Calculated properties

formula	symmetry	system	functional	remark	¹³C hyperfine tensor eigenvalue with the smallest absolute value [MHz]	¹³C hyperfine principal value A_2 (intermediate in magnitude) [MHz]	largest-magnitude principal value of the ¹³C hyperfine tensor [MHz]	core spin-polarisation contribution to the ¹³C Fermi contact term [MHz]
3C-SiC	F-43m	Mn on Si's site, 3C polytype, charge +1, spin 1, about Td symmetry, nucleus: C with 4 Si at 1.88 to 1.89 Å, 3.62 Å from the atom with the most spin, mean of 12 alike	HSE06 hybrid DFT	may be spin-contaminated	-0.05	-0.21	1.59	0.05
C	Fd-3m	Au on C's site, charge +1, spin 1, about C3v symmetry, nucleus: C with 4 C at 1.52 to 1.55 Å, 3.89 Å from the atom with the most spin, mean of 3 alike	HSE06 hybrid DFT	-	8.51	8.66	13.1	-1.27